Calculated properties

According to r²SCAN+rVV10//rev-vdW-DF2, the sublimation 1/2 Ga2(dmae)2Cl4(s) → GaC4Cl2H10NO(g) (molecular crystal, space group P21/c, Z = 2 in the primitive cell) (remark: the same calculation in rev-vdW-DF2 missed its lab check on differences between like compounds) has a ΔE_sub (static, no vibrations) of 152.6 kJ mol⁻¹ and a Δ_subH at 298 K of 146.1 kJ mol⁻¹.
According to r2SCAN, an H atom (neighbours In at 1.82 Å (which has 4 O), In at 2.10 Å (5 O); nearest O at 2.67 and 2.69 Å) at an O vacancy holding two H (charge 0; as two H on metals; the missing O was bonded to 3 In and 1 Zn; nearest metals In at 2.1 Å, In at 2.1 Å, In at 2.1 Å, In at 3.3 Å and In at 3.8 Å) in amorphous In-Ga-Zn oxide (In:Ga:Zn = 4:1:1) (remark: such values missed their lab check, which had only other elements; a learned potential made the glass; includes a lasting rearrangement of the glass) has a ²H quadrupole coupling C_Q (eQV_zz/h) of 0.040 MHz and a quadrupolar asymmetry parameter η_Q of 0.59.
According to a collision-limit estimate on ωB97M(2)//PBE0-D3(BJ), the gas-phase reaction ZnMeBr → ZnMe + Br (remark: not checked against measurements) has an upper bound on log10(k∞/s⁻¹) at 200 °C of -28.2, an upper bound on log10(k∞/s⁻¹) at 300 °C of -20.4 and an upper bound on log10(k∞/s⁻¹) at 400 °C of -14.9.
According to r2SCAN, a pair made of a substitutional gold impurity and a substitutional indium impurity in silicon (Si) (μ_tot(q = 0) = 2 μB, μ_tot(q = -1) = 1 μB) (remark: the spin is unsure; a lower electronic state was found; such energies were too low in their lab check) has an E_em for electron capture at q = 0 (vertical, if radiative) of 0.21 eV, a vertical absorption energy for exciting an electron from the defect at charge -1 to the conduction band of 0.40 eV, a vertical transition energy for radiative hole capture, initial charge state -1 of 0.38 eV and a vertical valence-band-to-defect transition energy, initial charge 0 of 0.57 eV.